DFT results

HSE06 ΔSCF on r2SCAN+rVV10 geometries run on Ge(111):Cl with a single Cl on every topmost Ge atom, surface Ge atom (bonded to 4 Ge; 2.9 Å below the surface's top heavy atom; one of 9 alike) (remark: a 3p hole stands in for the 3d one) finished: Ge 3d5/2 photoelectron peak position on a vacuum-referenced binding-energy scale calibrated with one experimental line = 35.48 eV, EB(Ge 3d5/2) − EB(substrate Ge 3d5/2) = -0.08 eV
HSE06 ΔSCF on r2SCAN+rVV10 geometries run on Si0.5Ge0.5(100)-2×1 with 1 ML of H (one on every dimer atom), surface Ge atom (bonded to Si and 3 Ge; 1.2 Å below the surface's top heavy atom; one of 3 alike) (remark: one random arrangement of the alloy; a 3p hole stands in for the 3d one) finished: Ge 3d5/2 photoelectron peak position on a vacuum-referenced binding-energy scale calibrated with one experimental line = 33.69 eV, EB(Ge 3d5/2) − EB(substrate Ge 3d5/2) = 0.01 eV
PBEsol ΔSCF on r2SCAN+rVV10 geometries run on bare Cu(111) slab, Ge atom (bonded to 3 Cu of the surface) of reacted GeCl2 (split into Ge (on Cu) and 2 × Cl (on Cu)), 1.14 nm⁻² coverage (remark: its lab check passed, but had no case like this; a 3p hole stands in for the 3d one; other products may be lower) finished: binding energy of the Ge 3d5/2 photoemission line (zero at the Fermi level, calibrated using one measured line) = 28.54 eV